Computed values

In the lab, unstrained YCuO2 (phase not stated) shows an optical gap of 3.5 eV. We ran HSE06 on 2H-YCuO2 [P63/mmc] (ε_biax = +0.5% in the (0001) plane) and found that its calculated band gap E_g is 3.93 eV. Experimentally, unstrained AgGaSiSe4 (orthorhombic) has a band gap of 2.63 eV. When tetragonal AgGaSiSe4 [I-4] (using the AgInSiSe4 cell parameters) is calculated with GGA-PBEsol, the calculated band gap E_g is 1.42 eV.